Simulation summary

Compound, Theory, Minimum bond length from adsorbed-species nitrogen to surface iridium [Å]
N adatom on Ir(100), rev-vdW-DF2, 2.10